Calculated properties

DFT-r2SCAN gives the bismuth manganese nickel oxide BiMnNi2O6 (R3, no. 146) a total magnetic moment per atom of 0.2 μ_B/atom.
DFT-PBEsol predicts that the Co-Ni-Cu-Al compound Co3Ni2Cu3Al8 (Pmm2, no. 25) (at p = 5 GPa) has a total magnetic moment per atom of 0.0 μ_B/atom.
PBE+U gives the Gd-Pt-In compound GdPtIn4 (Pmma, no. 51) a total magnetic moment per atom of 1.2 μ_B/atom.
LAK gives the Mn-Co-Pt compound Mn2Co5Pt (P4/mmm, no. 123) a total magnetic moment per atom of 2.0 μ_B/atom.
PW91 gives MnNiCl4 (Cmmm) (+1.5% shear strain between [001] and [010]) a total magnetic moment per atom of 0.5 μ_B/atom.
DFT-PBEsol gives a two-dimensional structure of vanadium niobium sulfide VNbS4 (isotropic in-plane strain of +1%) a total magnetic moment per atom of 0.1 μ_B/atom.
DFT-r2SCAN predicts that the vanadium chloride VCl3 (R-3, no. 148) ((0001) in-plane biaxial strain of +1.5%, no out-of-plane cell relaxation) (remark: not the ground state) has a total magnetic moment per atom of 0.0 μ_B/atom.
DFT-PBEsol predicts that the niobium tungsten chromium nitride NbW3CrN5 (P3m1, no. 156) (biaxial ε∥ = -0.5%, (0001) plane) has a total magnetic moment per atom of 0.1 μ_B/atom.
DFT-r2SCAN predicts that the sodium chromium gallium oxide NaCrGa4O8 (Pmna, no. 53) has a total magnetic moment per atom of 0.2 μ_B/atom.
PBE+U predicts that the yttrium vanadium oxide Y5V2O12 (C2/m, no. 12) has a total magnetic moment per atom of 0.1 μ_B/atom.
DFT-PBEsol predicts that the hafnium tantalum titanium oxide HfTaTi2O8 (Cmmm, no. 65) has a total magnetic moment per atom of 0.1 μ_B/atom.
DFT-PBEsol predicts that the lanthanum cobalt oxide LaCoO3 (Imma, no. 74) has a total magnetic moment per atom of 0.3 μ_B/atom. As measured, LaCoO3 (phase not stated) has a saturation moment per atom of 0.12 μB (10 K, tensile-strained epitaxial film on LSAT(110), magnetization curve).
DFT-r2SCAN gives LiFe2Co3O8 (R3m) a total magnetic moment per atom of 0.0 μ_B/atom.
DFT-PBEsol predicts that the Mg-Mn-Sn compound MgMn6Sn6 (P6/mmm, no. 191) (ferromagnetic) has a total magnetic moment per atom of 1.0 μ_B/atom.
DFT-PBE gives the Ir-Co-Ni compound IrCo2Ni (P2_1/m, no. 11) a total magnetic moment per atom of 1.0 μ_B/atom.
DFT-r2SCAN predicts that the rubidium strontium vanadium oxide RbSrVO4 (P2_12_12_1, no. 19) has a total magnetic moment per atom of 0.0 μ_B/atom.